Computed values

Calculations on W replacing Si in 4H-CSi (4H polytype, charge +1, spin 1/2, on the quasi-cubic site of Si, about Cs symmetry, nucleus: Si with 4 C at 1.87 to 1.90 Å, 3.14 Å from the atom with the most spin, mean of 2 alike) with PBEsol on HSE06 geometries (remark: the isotropic part lacks core polarization) yield an isotropic ²⁹Si hyperfine parameter A_iso of -19.3 MHz and an axial spin-dipolar term b of the ²⁹Si A-tensor (A∥ = a_iso + 2b) of -1.42 MHz.